Computed values

When an O atom (bonded to 2 Ga and 1 Zn at 1.87 to 1.99 Å) in a-InGaZnO4 at a low density of 5.24 g/cm³ (defect-free, quenched sample 2) is calculated with DFT-r2SCAN (remark: such values missed their lab check; a learned potential made the glass; the sign means little, as η is near 1), the oxygen-17 quadrupolar coupling C_Q is 4.02 MHz and the EFG asymmetry parameter η is 0.98.